DFT results

antiperovskite Lu3AlC by HSEsol → calculated E_g 0.00 eV